DFT results

Q: What does PBEsol+DMFT give for a thin film exposing the (10-10) face of Fe3Ga (about 13 Å thick, with Ti for the outermost Fe)?
A: The largest screened d-shell local moment in the paramagnetic phase is 1.624 μB and the largest unscreened (instantaneous) d-shell local moment is 2.238 μB.

Task: estimate the PBEsol+DMFT result for the (100) surface of RhCo2Ni (space group I4/mmm) (7.1 Å film).
Answer: largest screened d-shell local moment in the paramagnetic phase 1.566 μB, largest unscreened (instantaneous) d-shell local moment 1.884 μB and m*/m_band 3.541

Q: What does PBEsol+DMFT give for the (100) facet of KMnTe2 (space group #119) (8.5 Å film)?
A: The largest screened d-shell local moment in the paramagnetic phase is 3.932 μB and the largest unscreened (instantaneous) d-shell local moment is 4.033 μB.

Task: estimate the PBEsol+DMFT result for Mn2Cl2BrI (space group #8).
Answer: largest screened d-shell local moment in the paramagnetic phase 4.879 μB and largest unscreened (instantaneous) d-shell local moment 4.891 μB

Task: estimate the PBEsol+DMFT result for L10 CoNi (space group #123).
Answer: largest screened d-shell local moment in the paramagnetic phase 1.027 μB, largest unscreened (instantaneous) d-shell local moment 1.668 μB and m*/m_band 2.432

Task: estimate the PBEsol+DMFT result for SrCaMnSe3 (space group #63) (remark: not the ground state).
Answer: largest screened d-shell local moment in the paramagnetic phase 4.738 μB and largest unscreened (instantaneous) d-shell local moment 4.766 μB

Q: What does PBEsol+DMFT give for neutral rhodium on the platinum site in Fe4RhPt (space group #216) (24-atom cell)?
A: The largest screened d-shell local moment in the paramagnetic phase is 2.045 μB and the largest unscreened (instantaneous) d-shell local moment is 2.499 μB.

Task: estimate the PBEsol+DMFT result for Mn2AlZn (space group #123).
Answer: largest screened d-shell local moment in the paramagnetic phase 2.446 μB and largest unscreened (instantaneous) d-shell local moment 2.872 μB

Task: estimate the PBEsol+DMFT result for HfTa2TiO8 (space group Cm).
Answer: largest screened d-shell local moment in the paramagnetic phase 0.344 μB and largest unscreened (instantaneous) d-shell local moment 1.256 μB

Q: What does PBEsol+DMFT give for a neutral vacant manganese site (6-fold site) in Mn3Al2B2 (space group #65) (35-atom cell)?
A: The largest screened d-shell local moment in the paramagnetic phase is 1.965 μB and the largest unscreened (instantaneous) d-shell local moment is 2.544 μB.

Task: estimate the PBEsol+DMFT result for the (110) facet of Ni3Te2Se4 (space group #12) (3.6 Å film).
Answer: largest screened d-shell local moment in the paramagnetic phase 0.211 μB, largest unscreened (instantaneous) d-shell local moment 1.018 μB and m*/m_band 1.478

Task: estimate the PBEsol+DMFT result for a neutral vacant potassium site in K2NbRuO6 (space group #225) (30-atom cell).
Answer: largest screened d-shell local moment in the paramagnetic phase 1.820 μB and largest unscreened (instantaneous) d-shell local moment 2.315 μB

Q: What does PBEsol+DMFT give for a neutral vacant oxygen site (site 4 of 4) in NaLaNiWO6 (space group #11) (40-atom cell)?
A: The largest screened d-shell local moment in the paramagnetic phase is 1.868 μB and the largest unscreened (instantaneous) d-shell local moment is 1.917 μB.

Task: estimate the PBEsol+DMFT result for a cobalt dopant on a copper site in Hf2CuGa (space group #225) (12.5% Co).
Answer: largest screened d-shell local moment in the paramagnetic phase 1.582 μB and largest unscreened (instantaneous) d-shell local moment 1.862 μB

Task: estimate the PBEsol+DMFT result for the (010) surface of MnNi5 (space group Cmmm) (10.5 Å film).
Answer: largest screened d-shell local moment in the paramagnetic phase 3.294 μB and largest unscreened (instantaneous) d-shell local moment 3.507 μB

Q: What does PBEsol+DMFT give for a hafnium dopant on a calcium site (next to 6 As and 6 Cu) in Ca3Cu2Ni2As4 (space group #164) (1 in 9)?
A: The largest screened d-shell local moment in the paramagnetic phase is 0.086 μB and the largest unscreened (instantaneous) d-shell local moment is 1.030 μB.

Q: What does PBEsol+DMFT give for LaCo4B (space group #191)?
A: The largest screened d-shell local moment in the paramagnetic phase is 1.128 μB and the largest unscreened (instantaneous) d-shell local moment is 1.694 μB.

Q: What does PBEsol+DMFT give for modified-fluorite ruthenium oxide?
A: The largest screened d-shell local moment in the paramagnetic phase is 0.531 μB and the largest unscreened (instantaneous) d-shell local moment is 1.676 μB.

Task: estimate the PBEsol+DMFT result for an indium dopant on a platinum site in fct CoPt (25% In).
Answer: largest screened d-shell local moment in the paramagnetic phase 1.516 μB and largest unscreened (instantaneous) d-shell local moment 1.847 μB

Q: What does PBEsol+DMFT give for MgFePd6 (space group #123)?
A: The largest screened d-shell local moment in the paramagnetic phase is 2.938 μB and the largest unscreened (instantaneous) d-shell local moment is 3.056 μB.

Task: estimate the PBEsol+DMFT result for Mn5Al8 (space group R3m).
Answer: largest screened d-shell local moment in the paramagnetic phase 0.758 μB and largest unscreened (instantaneous) d-shell local moment 2.104 μB

Q: What does PBEsol+DMFT give for a zinc dopant on a molybdenum site in beta-molybdenum diboride (space group #166) (1 in 8)?
A: The largest screened d-shell local moment in the paramagnetic phase is 0.099 μB and the largest unscreened (instantaneous) d-shell local moment is 1.721 μB.

Q: What does PBEsol+DMFT give for Ni2PTe2 (space group #194)?
A: The largest screened d-shell local moment in the paramagnetic phase is 0.053 μB and the largest unscreened (instantaneous) d-shell local moment is 1.014 μB.

Q: What does PBEsol+DMFT give for a tellurium dopant on a nickel site in NiO (nickel monoxide) (space group #166) (1 in 14)?
A: The largest screened d-shell local moment in the paramagnetic phase is 1.877 μB and the largest unscreened (instantaneous) d-shell local moment is 1.910 μB.